isolated neutral H–Bi atom pair, pair energy minus the sum of the isolated-atom energies, lowest state found
functional: scalar-relativistic Hartree-Fock
remark: not checked against measurements; lacks spin-orbit coupling, which matters here
interaction energy ΔE$_{int}$ at 0.5 Å: 152.8 eV
interaction energy ΔE$_{int}$ at 0.6 Å: 88.52 eV
interaction energy ΔE$_{int}$ at 0.7 Å: 54.02 eV
interaction energy ΔE$_{int}$ at 0.8 Å: 33.84 eV
interaction energy ΔE$_{int}$ at 0.9 Å: 21.21 eV
interaction energy ΔE$_{int}$ at 1 Å: 13.00 eV

amorphous SiO2 with 4.1 OH per nm², bis(acetylacetonato)dicarbonylruthenium adsorbed on a full inhibitor layer of bis(dimethylamino)dimethylsilane (bound by SiMe2(NMe2)2 + H* → SiC4H12N* + C2H7N; 2.1 per nm²), less one molecule per cell,, 1.45 nm² cell
functional: r²SCAN+rVV10
remark: not checked against measurements; one patch of a glass that a learned potential made; the reference layer relaxed to a lower form; the slab has a lower form
adsorption energy of the intact molecule, negative when bound: -1.08 eV

Pd2Si [P-62m], antisite disorder, long-range order parameter 0.90, where 1 is ordered and 0 random, atoms at rest, averaged over directions
functional: PBEsol + Kubo-Greenwood
remark: not checked against measurements; part may come from the host's own distortion; a cell changed shape, which a film might not allow
electrical resistivity in the T → 0 limit: 94.2 uOhm cm

Cl at the Σ7 (111) twist grain boundary in fcc Cu, one solute atom per 1.16 nm²
functional: DFT (r2SCAN)
remark: not checked against measurements
ΔE$_{seg}$,FS from substitutional bulk Cu, solute in as-cleaved position, negative if bound: -3.12 eV

non-crystalline In–Ga–Zn oxide with [In]:[Ga]:[Zn] = 1:1:2, Zn atom (with a share of the trapped electrons; neighbours O at 1.94, 2.02 and 2.17 Å; nearest metal In at 2.63 Å; 2.33 Å from the defect) at interstitial H (charge -1; as a hydroxyl; nearest metals Zn at 2.3 Å, Zn at 2.4 Å, In at 2.5 Å, Zn at 2.8 Å and Zn at 3.1 Å)
functional: r²SCAN ΔSCF
remark: not checked against measurements; a learned potential made the glass; metals trap two of the electrons, and in HSE06 such forms are almost never as stable as charge +1; without the cell's charged background, about 0.2 eV higher per unit of positive charge
Zn 2p core-level binding energy shift relative to the Zn average in the defect-free film: 0.07 eV

gas-phase reaction ZnBr2 → ZnBr + Br
functional: rev-vdW-DF2//PBE0-D3(BJ)
reaction enthalpy at 298 K: 355.6 kJ mol⁻¹

isolated neutral Sn–Pb atom pair, pair energy minus the sum of the isolated-atom energies, lowest state found
functional: scalar-relativistic r²SCAN
remark: not checked against measurements
interaction energy ΔE$_{int}$ at 0.4 Å: 8873.2 eV
interaction energy ΔE$_{int}$ at 0.45 Å: 6225.6 eV
interaction energy ΔE$_{int}$ at 0.5 Å: 4524.6 eV
interaction energy ΔE$_{int}$ at 0.6 Å: 2554.3 eV
interaction energy ΔE$_{int}$ at 0.7 Å: 1485.8 eV
interaction energy ΔE$_{int}$ at 0.8 Å: 894.9 eV

calcium- and silicon-codoped wurtzite AlN, with 16.7% and 16.7% of cation sites occupied, respectively, fully relaxed, single Al$_{32}$Ca$_8$Si$_8$N$_{48}$ SQS
functional: DFT (r2SCAN)
remark: the same calculation in r2SCAN+rVV10 missed its lab check; functionals disagree widely
k_t²: 2.4 %

amorphous In-Ga-Zn oxide (In:Ga:Zn = 10:1:1), In atom (bonded to 6 O; 2.72 Å from the defect) at interstitial H (charge -1; as a hydroxyl; nearest metals In at 2.6 Å, Ga at 2.7 Å, In at 2.7 Å, In at 3.1 Å and Zn at 3.2 Å)
functional: DFT (r2SCAN)
remark: such values missed their lab check, which had only other elements; a learned potential made the glass; metals trap two of the electrons, and in HSE06 such forms are almost never as stable as charge +1; includes a lasting rearrangement of the glass; the sign means little, as η is near 1
¹¹⁵In NQCC (C_Q): -114 MHz
asymmetry parameter of the nuclear quadrupole interaction: 0.98

gaseous Co(SiCl3)(CO)4
functional: PBE0-D3(BJ)
permanent electric dipole moment: 2.55 D
orbital energy of the HOMO: -8.16 eV
calculated H-L gap: 6.42 eV
ZPE: 107.8 kJ mol⁻¹
S°(298 K): 520 J/(mol K)
harmonic wavenumber of the strongest infrared band: 2144 cm⁻¹

Mg at the coincidence boundary between Mo (001) and TiN (001), Γ = 1/0.79 atoms/nm², 8:9 interface supercell, twisted by 45°, TiN lattice strained -0.7% and -0.7%
functional: DFT (r2SCAN)
remark: not checked against measurements; an idealized interface, with no sites tried inside the TiN
impurity segregation energy from substitutional solution in bulk molybdenum, energetically most favourable site (negative if bound): -0.78 eV

nonstoichiometric perovskite BaTiO$_3$ missing 1 Ba and 1 O per 8-formula-unit supercell, most stable configuration found, fully relaxed cell, monoclinic Cm, pseudocubic a ≤ b ≤ c, monodomain, constant strain, T = 0 K
functional: r²SCAN+rVV10 with PBEsol's Born charges and ε∞
remark: this method missed its lab check; the cell is polar, so this may be a frozen ferroelectric's response
average static dielectric constant: 58.4
static dielectric constant ε$_0$ in the a direction: 76.8
b-axis static k value: 76.8
static k value in the c direction: 21.6

the gas-phase reaction BH2 → BH + H
functional: a collision-limit estimate on PBE0-D3(BJ)
remark: not checked against measurements
log₁₀ of the upper-bound high-pressure-limit rate coefficient in s⁻¹ at 200 °C: -24.6
log₁₀ of the upper-bound high-pressure-limit rate coefficient in s⁻¹ at 300 °C: -17.6
log₁₀ of the upper-bound high-pressure-limit rate coefficient in s⁻¹ at 400 °C: -12.7

cubic In$_2$O$_3$, interstitial arsenic atom (As$_{i}$), charge state +3, free-carrier scattering neglected, defect concentration 1 × 10²⁰ cm⁻³
functional: HSE06 (partly with r²SCAN force constants) + T-matrix and Boltzmann transport
remark: the same calculation in r2SCAN missed its lab check on dopants that give free carriers; the defect's scattering is probably a little low; rough, as an atom is too loosely held to be harmonic
200 K lattice thermal conductivity: 6.29 W/(m K)
400 K lattice thermal conductivity: 4.55 W/(m K)
600 K lattice thermal conductivity: 3.73 W/(m K)

NbO(OH)₂–ONbO(OH)₂ in aqueous solution, dash indicates the target bond, before onset of attack
functional: B3LYP-D4/C-PCM
d(Nb–O) for the bond to the leaving group: 1.918 Å

extra Zn atom in porous organosilicate glass (SiCOH) with two methyl groups to three Si, q = +1, E$_F$ = E$_g$/2 above the VBM, average of the lowest-energy sites of all cells
functional: r²SCAN+rVV10 on r²SCAN geometries
remark: not checked against measurements; the glass is a bond-switching model
incorporation energy with respect to bulk Zn: 2.47 eV
solution energy relative to a free zinc atom: 0.78 eV

SiCl$_4$ adsorbed on the Si-terminated HfSi(210) surface (b < c < a)
functional: r²SCAN+rVV10//rev-vdW-DF2
remark: the same calculation in rev-vdW-DF2 missed its lab check
E$_{ads}$ (negative if bound): -0.68 eV
ΔE$_f$ (vs. HCl(g), SiH$_4$(g), H$_2$(g)): -4.00 eV

gallium zinc oxide (amorphous, 5 Ga per 1 Zn), O atom (bonded to 2 Ga and 1 Zn at 1.83 to 1.99 Å) (the higher in coupling of 2 such), quenched, defect-free, sample ID 2
functional: HSE06 on r²SCAN geometries
remark: such values missed their lab check; a learned potential made the glass
¹⁷O quadrupole coupling constant (C_Q): 5.57 MHz

interface between SiO$_2$ and Si(001) in model 3, Si dangling bond (backed by three Si, a model of the Pb1 centre) near the interface, 1.0 Å into the Si from interface 1, total charge 0, reaction: Si-H → bare Si + H in a nearby bond
functional: DFT (r2SCAN)
remark: one path at one site in one model; the same calculation in HSE06 missed its lab check
forward energy barrier: 2.51 eV
reverse barrier: 0.54 eV
ΔE$_{rxn}$: 1.97 eV

adsorbed NH$_3$ on the Al/Co-terminated (110) surface of CoAl, cell cross-section 0.91 nm^2
functional: rev-vdW-DF2
electron work function at a surface coverage of 4.4 nm⁻²: 2.70 eV
Bader net charge per adsorbed species (mean) at 4.4/nm²: 0.00 e
electron work function at a surface coverage of 5.5 nm⁻²: 2.58 eV
Bader net charge per adsorbed species (mean) at 5.5/nm²: -0.04 e
electron work function at a surface coverage of 6.6 nm⁻²: 2.57 eV
Bader net charge per adsorbed species (mean) at 6.6/nm²: -0.07 e

gas-phase dissociative ionization e⁻ + SiH2(PMe3) → SiH(PMe3) + H⁺ + 2 e⁻
functional: CCSD(T)//ωB97X-D3(BJ)
remark: not checked against measurements
0 K thermochemical threshold energy: 16.82 eV

Al$_3$Ti [I4/mmm, no. 139], antisite titanium on the aluminum sublattice (Ti$_{Al}$), Wyckoff site of multiplicity 2 (4/mmm) in the D022-ordered structure
functional: RPBE + dilute-defect thermodynamics with r²SCAN vibrations
remark: not checked against measurements
lg c$_d$ at thermal equilibrium, 400 °C, stoichiometric material, c$_d$ per lattice site: -8.9
log10 of the equilibrium defect concentration per lattice site at 400 °C with 0.2 at.% excess Al: -15.2
log10 of the equilibrium defect concentration per lattice site at 400 °C with 0.2 at.% excess Ti: -2.7

tetragonal (P42/nmc) ZrO2 with Ti on 6.25% of the cation sites, clamped to the polar phase's (001) plane at -2% biaxial strain, in its own lowest orientation, one quasi-random Zr30Ti2O64 cell
functional: DFT-PBEsol
remark: not checked against measurements
tr(ε$_∞$)/3: 5.61

the Si adatom on Si-terminated C40 NbSi2(10-11), ideal cut
functional: DFT-PBEsol
remark: the same calculation in r2SCAN missed its lab check on pure metals' adatoms; its lowest form is Si vacancy plus 2 × Si adatom; a lower path may exist; may depend on the cell's size; may not be converged with the cell's size; uses lower magnetic states in which it wasn't relaxed; another, rearranged cut of this plane is lower; this ideal face wouldn't be stable in equilibrium
energy barrier to migration parallel to [010]: 0.56 eV
migration energy barrier E$_m$ along [010] with respect to the path's lowest metastable configuration: 0.39 eV
migration barrier across [010]: 0.81 eV
saddle-point energy for migration across [010] relative to the path's lowest metastable state: 0.59 eV
saddle-point energy for hopping across [010], referenced to the unreconstructed defect: 0.63 eV